Simulation summary

Q: What does HSE06@PBE give for InGa2Al2As5 (space group Cm) (-2% biaxial strain in the (001) plane)?
A: The calculated lowest direct bandgap is 1.597 eV.

Task: estimate the GLLB-SC result for chalcopyrite CuAlS2.
Answer: hole eff. mass (directional harmonic avg.) 0.744 m_e
When it is measured, the hole mass is 1.1 m_e (single crystal, heavy holes, topmost valence band V1, from exciton translation mass 1.0-1.3, exciton reflectivity analysis).

Q: What does PET-OMat-S (machine-learned potential) give for tetragonal Sr3Ru2O7 (-1.5% biaxial strain in the (100) plane)?
A: The E_strain is 4.847 meV/atom and the direction-averaged in-plane stress σ_ip (positive for tension) is -3.969 GPa.

Task: estimate the GGA-PBEsol result for FeGeSi (space group Cmmm) (-1% biaxial strain in the (001) plane).
Answer: cell parameter a 4.747 Å, cell length b 7.961 Å, unit-cell parameter c 8.123 Å, calculated density 6.775 g/cc, mean nearest-neighbour distance 2.419 Å and shortest Fe–neighbor distance in the first coordination shell 2.374 Å